Simulation summary

HSE06 run on Cu3Si2 in R-3m finished: density of states within about 0.4 eV of the Fermi energy = 0.230 states/eV per atom
PET-OMat-S (machine-learned potential) run on Sn2GeSi in Ama2, orthorhombic finished: minimum optical phonon frequency ω_min at the Γ point (imaginary modes negative) = 19.86 cm⁻¹
r²SCAN+rVV10 run on Rb2PdF3Br in Amm2, orthorhombic finished: calculated minimum direct band gap = 1.670 eV
PBEsol run on PdCd in P4/mmm, tetragonal finished: density of states within about 0.2 eV of the Fermi energy = 0.243 states/eV per atom, average Fermi velocity = 11.14 10⁵ m/s